Computed values

We ran HSE06 on BaCaNH [P6₃mc] (+1.2% uniaxial strain along [0001]) and found that its electron effective mass is 2.40 electron masses. When HgGa₂Te₂Se₂ [P1] is calculated with r²SCAN, the electron effective mass is 0.12 electron masses.